crystal, space group, system, measured, functional, result
ScMgPt2, Fm-3m, -, -, DFT (PBE), density 11.19 g/cm³; energy above competing phases -21 meV/atom; cohesive energy 5.23 eV/atom; states at Fermi level 0.54 per eV per atom
tetragonal ZnMgRb2Br6, #83, -, -, DFT (PBEsol), density 4.29 g/cm³
rhombohedral Ge3As2Te6, #166, -, "density 6.29 g/cm³ (trigonal, X-ray density)", r2SCAN+D4, density 6.29 g/cm³
monoclinic SbB3O6, #5, -, -, DFT (PBE), density 3.49 g/cm³; energy above competing phases -35 meV/atom; cohesive energy 6.15 eV/atom
orthorhombic ReTiP, #62, spin-restricted, -, DFT (r2SCAN), density 10.35 g/cm³; cohesive energy 6.03 eV/atom; states at Fermi level 0.467 per eV per atom
monoclinic Mg2Tm3Li5N6, #5, -, -, DFT (r2SCAN), density 6.39 g/cm³; energy above competing phases 69 meV/atom
cubic Cd3Hg4Gd, #229, -, -, DFT (r2SCAN), density 11.34 g/cm³; energy above competing phases 54 meV/atom; cohesive energy 1.30 eV/atom; states at Fermi level 0.41 per eV per atom
hexagonal UTh3Sb5, #193, -, -, r2SCAN+rVV10, density 10.12 g/cm³; cohesive energy 5.26 eV/atom; states at Fermi level 0.646 per eV per atom